Simulation summary

At the RPBE level, cobalt at the (11-23)[1-100] symmetric tilt grain boundary in hcp ruthenium (one impurity atom per 0.83 nm²) (remark: only its sign in r2SCAN was checked against measurements) shows a solute-induced change in the work of separation per solute atom in the Rice-Wang model, lowest-energy site on either fracture surface (negative = embrittling) of -0.33 eV.